Within PBE, a two-dimensional crystal of SbP (antimony phosphide) (biaxial strain ε_∥ = +1.5%) (remark: doubtful) is found to have an electron affinity of 4.00 eV. Within HSE06, Mn2SnS4 (Cmmm) (+2.4% biaxial strain in the (001) plane) is found to have a magnetic moment of 0.00 μB/atom. Within PBEsol, CoMnSb2As2 (Pm) (under an applied pressure of 8 GPa) is found to have a density of states within about 0.2 eV of the Fermi level of 0.597 states/eV per atom, a spin polarisation near the Fermi level of -46.42 % and a largest spin moment on one atom of 0.823 μB. KLaZr2O6 (P4/mmm) was studied in LDA, where its electron effective mass equals 0.57 m_e. Within LDA, GaCr3B4 (Pmmm) is found to have a formation energy of -0.41 eV/atom. FeCo3 (Pm-3m) was studied in MACE-MPA-0 (machine-learned potential), where its volume equals 11.3 Å³/atom. Within PBE, NbCrPb (P-62m) is found to have a computed band gap of 0.00 eV. Nb3Br8 (triniobium octabromide) (R-3m) ((0001)-plane biaxial strain: +2%) was studied in PBE+D3(BJ), where its strain normal to the (0001) plane equals -0.867 %.